DFT results

Cs4I3F [Pm-3m, cubic] by MVS → me* 0.43 mₑ
CuInAl3GaO8 [R3m, rhombohedral], (0001) in-plane biaxial strain of -1% by M06 → computed minimum direct energy gap 2.296 eV
CdBi4Sb4Se [R3m, rhombohedral] by hybrid DFT (HSE06) (remark: doubtful) → computed band gap 0.3 eV
RbNa2YCl6 [R3, rhombohedral] by DFT (PBEsol) → mean atomic volume 29 Å³ per atom
La3YBi4 [Cmmm, orthorhombic], +6.75% shear deformation between [100] and [001] by vdW-DF-cx → computed band gap 0.0 eV
SbGa3Se4Te2 [Cm, monoclinic] by PET-MAD-S 1.6+D3(BJ) (machine-learned potential) → heat of formation -0.4 eV per atom
ordered Cs0.25K0.75H [I4/mmm, tetragonal], (001)-plane biaxial strain: +2.4%, cell clamped out of plane by PET-OMat-S+D3(BJ) (machine-learned potential) → E_strain 2.925 meV/atom, ⟨σ∥⟩ (tension positive) 0.742 GPa
Br3F [Cmc21, orthorhombic] by DD-r²SCANH → computed band gap 4.1 eV
Y4SiGeS2 [I-4m2, tetragonal] by SCAN+rVV10 → heat of formation -1.7 eV per atom
Co3MoN4 [Pmn21, orthorhombic] by DFT-LDA → electronic density of states near the Fermi level (within about 0.4 eV) 0.630 states/eV per atom
α-tin monosulfide, (100) in-plane biaxial strain of -1% by AM05 → computed minimum direct energy gap 1.096 eV [experiment: unstrained SnS (orthorhombic, Pnma): smallest direct gap = 1.3 eV (bulk)]
manganese diphosphide [P6/mmm, hexagonal] by WC (remark: not the ground state) → net spin moment 0.0 μ_B/atom
ZrAuCuSn [F-43m, cubic] by hybrid DFT (HSE06) → electronic density of states near the Fermi level (within about 0.2 eV) 0.331 states/eV per atom
sodium gallate [R-3m, rhombohedral] by B3LYP → median optical excitation energy 9.547 eV
Ta2WNb3 [Amm2, orthorhombic] by DFT (PBEsol) → longitudinal sound speed in the polycrystalline material 4.605 km/s, transverse sound velocity vt of the polycrystalline aggregate 2.009 km/s, Debye temperature from elastic constants 261.6 K
SnGeSi [P3m1, trigonal] by DFT-LDA (remark: without LO-TO splitting) → highest phonon wavenumber at q = 0 (without LO–TO splitting) 411 cm^-1
AlIn3Ge2S2 [C2] by MACE-MPA-0 (machine-learned potential) → heat of formation -0.3 eV per atom
LiIr [P-6m2, hexagonal] by vdW-DF (remark: doubtful) → mean magnitude of the group velocity on the Fermi surface 4.679 10⁵ m/s
ordered In0.5Ga0.5N [Cm, monoclinic] by hybrid DFT (HSE06) (remark: doubtful: it includes the strain energy of another functional's geometry) → ΔH_mix relative to InN (P63mc) and GaN (P63mc) 59.79 meV/atom
Hf2N2O [I4/mmm, tetragonal] by DFT (r2SCAN) (remark: doubtful) → heat of formation -2.4 eV per atom
TiCr2CN2 [P3m1] by DFT (PBEsol) → K0 333 GPa
TaNb4Mo [Cmmm, orthorhombic], +2% [100] uniaxial strain by rVV10 → mean atomic volume 18 Å³ per atom
Ti3Pt2PdCu2Al [Amm2, orthorhombic] by SevenNet-l3i5 (machine-learned potential) (remark: without LO-TO splitting) → highest phonon wavenumber at q = 0 (without LO–TO splitting) 324 cm^-1
zincblende lead telluride by DFT (r2SCAN) → a-axis lattice constant 7.284 Å, mass per unit volume 5.753 g/cm3, mean nearest-neighbour distance 3.154 Å, avg. distance from Pb to its 4 NNs 3.154 Å [experiment: PbTe (altaite, Fm-3m): density = 8.16 g/cm³ (293 K)]